{"compound": "aqueous [Ti(C2O4)2(OH)(H2O)]⁻", "system": "distorted octahedral, singlet, ligand bound by 4 carboxyl O; ligand, in any protonation state: oxalate", "method": "ωB97M-V/SMD//B3LYP-D4 with no outer waters", "min. Wiberg BO for Ti–O(carboxyl)": 0.49, "WBI_max for Ti–O(carboxyl)": 0.62, "Wiberg index W_Ti–OH": 1.13, "Wiberg bond order between Ti and coordinated water": 0.36}
{"compound": "[Ti(C₂O₄)₃]²⁻ in aqueous solution", "system": "distorted octahedral, singlet, ligand bound by 6 carboxyl O; ligand, in any protonation state: oxalate", "method": "ωB97M-V/SMD//B3LYP-D4 with no outer waters", "min. Wiberg BO for Ti–O(carboxyl)": 0.58, "WBI_max for Ti–O(carboxyl)": 0.59}